Computed values

According to PBE, Ti2TaMoRu4 in P4/mmm has a density of states within about 0.2 eV of the Fermi level of 1.127 states/eV per atom.
According to r²SCAN+rVV10, SnSiTe in P4/nmm ((001) biaxial strain, ε = +0.8%) has a lattice constant a of 3.763 Å, a lattice constant c of 10.69 Å, a density of 6.017 g/cm³, a mean distance to the nearest neighbour of 2.904 Å, a shortest distance from Te to its first shell of neighbours of 3.025 Å and a longest distance from Te to its first shell of neighbours of 3.025 Å.
According to LDA, GeSi3C4 in Pmm2 has a calculated band gap of 0.0 eV.
At the LDA level, TiMo₃Al₂C₂ in P3m1 (uniaxial [0001] strain of +2%) shows a volume of 13 Å³ per atom.